PBE gives WMoO6 in P4mm (at 4.5 GPa) (remark: without LO-TO splitting) a maximum zone-center phonon frequency (no LO-TO splitting) of 1016 cm⁻¹.
SevenNet-l3i5 (machine-learned potential) predicts that Ru₂AsSi in Fm-3m has a B0 of 213 GPa.
PBE predicts that ZrSnO₄ in P-4m2 has a lattice parameter along the a axis of 3.612 Å, a unit cell dimension c of 5.437 Å, a density ρ of 6.412 g/cc and an average distance from each atom to its closest neighbor of 2.058 Å.
CHGNet 0.3.0 (machine-learned potential) gives FeGe₂ in Fmmm (+2% (001) biaxial strain) a volume of 14.7 Å³ per atom.
PBE gives a free-standing 2D crystal of Sn₃GeSe₄ (remark: doubtful) a valence band maximum below the vacuum level of 4.45 eV.
PBEsol gives Mg₂Zn₃O₅ in Imm2 (+1.5% (010) biaxial strain) a conduction-band effective mass of 0.23 m_e.
r²SCAN+rVV10 predicts that CoAl in R-3m (biaxially strained by +1% in the (0001) plane, cell otherwise fixed) has a density of states within about 0.2 eV of the Fermi energy of 0.623 states/eV per atom, a Fermi-surface average of vF of 3.543 10⁵ m/s, a spin polarization P close to the Fermi level of -48.96 % and a largest single-site spin moment (m_max) of 1.802 Bohr magnetons.
r²SCAN+D3(BJ) gives trigonal Se in P3221 a lowest zone-centre optic mode frequency (negative when imaginary) of 110.3 cm⁻¹.